DFT results

Cs2ZnTe2 (space group Pccm) | HSE06 hybrid DFT | calculated bandgap energy: 2.93 eV
Be$_{3}$Ir (space group P6$_{3}$/mmc) | r2SCAN meta-GGA | heat of formation: -0.45 eV atom⁻¹
Sr$_{2}$BaSi$_{3}$N$_{6}$(100) surface (space group P2$_{1}$/c) | band alignment in G0W0 (on r2SCAN's bands) | G0W0 ionization potential of the most stable surface: 2.46 eV | G0W0 electron affinity: -2.17 eV
W$_{3}$In$_{2}$Li$_{2}$TeO$_{16}$ (space group P2) | r2SCAN meta-GGA | ρ: 7.04 g/cm^3 | formation energy with respect to competing phases: 3 meV atom⁻¹ | cohesive energy: 5.38 eV atom⁻¹
orthorhombic Y2TiO5 (space group Pnma) | r2SCAN meta-GGA | total (electronic + ionic) dielectric constant: 14.8
Ga$_{7}$MnCuAg$_{7}$O$_{8}$S$_{8}$ (space group P1) | r2SCAN meta-GGA | bulk modulus K: 35 GPa
CuAgSiSe$_{3}$ (space group Cc) | HSE06 hybrid DFT | calculated bandgap energy: 1.38 eV
CsAgTe (space group Pmma) | r2SCAN meta-GGA | ρ: 4.92 g/cm^3 | formation energy with respect to competing phases: 29 meV atom⁻¹ | cohesive energy: 2.70 eV atom⁻¹
YSiTe$_{3}$ (space group P$\bar{1}$) | r2SCAN+rVV10 | heat of formation: -0.91 eV atom⁻¹
ZnIr(0001) surface (space group P$\bar{6}$m2), slab: large | r2SCAN meta-GGA | adsorption energy of H$_{2}$O calculated with the r²SCAN functional: -0.34 eV
Al$_{4}$Ga$_{3}$SbAs$_{6}$ (space group Imm2) | HSE06 hybrid DFT | volume: 23.7 Å³ per atom
V$_{3}$Bi$_{2}$K$_{3}$O$_{12}$(110) surface (space group C2/c) | r2SCAN meta-GGA | surface energy σ: 0.44 J/m²
monoclinic In$_{2}$Ge$_{2}$O$_{7}$ | an optimally tuned hybrid with spin-orbit coupling | calculated bandgap energy: 5.12 eV; vs observed: band gap 4.43 eV
Au$_{2}$AgPt$_{2}$K (space group Cmmm) | r2SCAN meta-GGA | volume: 20.6 Å³ per atom
Re2Fe (space group I4/mmm) | r2SCAN meta-GGA | ρ: 17.16 g/cm^3 | formation energy with respect to competing phases: 58 meV atom⁻¹ | cohesive energy: 6.42 eV atom⁻¹ | DOS(E$_{F}$): 0.70 per eV per atom
Eu$_{6}$TeO$_{12}$ (space group R$\bar{3}$) | r2SCAN meta-GGA | magnetic moment per atom: 1.89 μB/atom